* matlockite-type barium chloride fluoride: r²SCAN electronic contribution to the dielectric constant from r2SCAN 2.81
* LiBH4 (Pmn21): r²SCAN electronic contribution to the dielectric constant from r2SCAN 2.43
* KGeCl3 (P212121): r²SCAN electronic contribution to the dielectric constant from r2SCAN 3.11
* Na₂Cu₂ZrS₄ (C2/m, no. 12): r²SCAN electronic contribution to the dielectric constant from r2SCAN 7.75
* CsAuO₂ (I4₁/amd, no. 141): r²SCAN electronic contribution to the dielectric constant from r2SCAN 3.13
* CaGe₂Cl₄ (P3̄m1, no. 164): r²SCAN electronic contribution to the dielectric constant from r2SCAN 5.13
* Na₂Cd₄S₅ (P3m1, no. 156): r²SCAN electronic contribution to the dielectric constant from r2SCAN 5.09
* Ba₂Cu₂ThSe₅ (C2/m, no. 12): r²SCAN electronic contribution to the dielectric constant from r2SCAN 6.95
* Sr₃P₄ (Fdd2, no. 43): r²SCAN electronic contribution to the dielectric constant from r2SCAN 8.25
* dolomite-type MgCd(CO3)2 (R-3): r²SCAN electronic contribution to the dielectric constant from r2SCAN 2.92
* alpha-barium borate: r²SCAN electronic contribution to the dielectric constant from r2SCAN 2.62
* Cs₄BiH (Cmc2₁, no. 36): r²SCAN electronic contribution to the dielectric constant from r2SCAN 6.09
* TlGeBr3 (Pm-3m): r²SCAN electronic contribution to the dielectric constant from r2SCAN 9.54
* BeV₂SiO₈ (P4̄, no. 81): r²SCAN electronic contribution to the dielectric constant from r2SCAN 2.75
* orthorhombic antimony(III) oxide (Pccn, no. 56): r²SCAN electronic contribution to the dielectric constant from r2SCAN 4.78
* NaBe(CO₃)(OH) (P2₁, no. 4): r²SCAN electronic contribution to the dielectric constant from r2SCAN 2.37